Compound & Space group & System & Theory & Remark & Result \\
\hline
an extra Co atom in amorphous Ge2As3Se5 & - & mean over cells' lowest sites & HSE06 on r2SCAN geometries & not checked against measurements; a learned potential made the glass; the guest binds to a flaw of the glass in some cells & (2+/1+) double donor level above the valence band 0.09 eV; (1+/1-) transition level above the valence band 1.05 eV \\
substitutional OH2 on the Se site in a freestanding 2H-WSe2 monolayer & - & - & r2SCAN+rVV10 with spin–orbit coupling & such values missed their lab check & (2+/1+) double donor level above the valence band -0.22 eV; (2+/1+) double donor level below the conduction band 1.63 eV; CTL (+2/+1) w.r.t. vacuum -5.31 eV \\
β-Ga2O3 & C2/m & S on O's site, on the O site with 3 Ga neighbours at a mean 1.91 Å, net spin 0 μB at charge +4 and 1 μB at charge +3, in a metastable form at charge +4 & HISS & it has rearranged away from the named sites; the same atoms are lower as another defect; one charge is never the lowest (negative U); this method missed its lab check & (4+/3+) transition level above the valence band 2.51 eV; (4+/3+) transition level below the conduction band 2.88 eV \\
an extra Ta atom in hydrogenated amorphous silicon nitride (SiN:H) with 20% H & - & mean over cells' lowest sites & DFT-r2SCAN & not checked against measurements; the glass is a bond-switching model; the guest binds to a flaw of the glass in some cells & (4+/2+) transition level above the valence band 0.53 eV \\
ordered In0.125Al0.875N & Cm, monoclinic & Pd_In defect, chemically ordered alloy & r2SCAN with HSE06 band edges & less sure for a partly filled d or f shell; a charge may not be stable; an unsure finite-size correction; the host's gap may be too narrow & (2-/3-) triple acceptor level above the valence band 4.32 eV; (2-/3-) triple acceptor level below the conduction band 0.21 eV \\
an extra Rh atom in amorphous TeO2 & - & mean over cells' lowest sites & r2SCAN+rVV10 on r2SCAN geometries & not checked against measurements; a learned potential made the glass & (3+/1+) transition level above the valence band 1.18 eV; (1+/1-) transition level above the valence band 1.57 eV \\
rhombohedral YOF & R-3m & As on F's site & G₀W₀@r2SCAN + r2SCAN relaxation energies & an unsure finite-size correction; the host's gap may be too narrow; not converged with the cell's size; not checked against measurements & (6+/4+) transition level above the valence band 1.77 eV \\
ZrSiO4 & I41/amd & La on Zr's site, net spin 2 μB at charge +1 and 1 μB at charge 0 & DFT-HSE06 & - & (1+/0) donor level above the valence band 0.16 eV; (1+/0) donor level below the conduction band 6.30 eV \\
ordered Ga0.25Al0.75P & P-43m, cubic & Ag_Ga defect, chemically ordered alloy & DFT-HSE06 & less sure for a partly filled d or f shell & (1+/0) donor level above the valence band 0.15 eV; (1+/0) donor level below the conduction band 2.15 eV; (0/1-) acceptor level above the valence band 0.70 eV; (0/1-) acceptor level below the conduction band 1.60 eV; (1-/2-) double acceptor level above the valence band 1.21 eV; (1-/2-) double acceptor level below the conduction band 1.09 eV \\
cubic Y2O3 & - & Hf_Y defect, Y site with 6 O ligands, mean bond length 2.28 Å, net spin moment 0 μB when the charge is +1 and 1 μB when it is 0, metastable geometry at charge +1 & HISS & this method missed its lab check & (1+/0) donor level above the valence band 5.86 eV; (1+/0) donor level below the conduction band 0.56 eV \\
diamond cubic Si & Fd-3m, cubic & (Au_Si–S_Si) defect complex, lowest-energy structure taken separately for each charge & DFT-r2SCAN & the spin is unsure & (1+/0) donor level above the valence band 0.35 eV; pressure coefficient of ε(+1/0) − E_V -3 meV/GPa; d(E_C − E_T)/dp, +1/0 level -14 meV/GPa \\
an extra Ag atom in hydrogenated amorphous silicon carbide (SiC:H) with 42% H & - & mean over cells' lowest sites & PBEsol on r2SCAN geometries & not checked against measurements; the glass is a bond-switching model & (1+/1-) transition level above the valence band 1.15 eV \\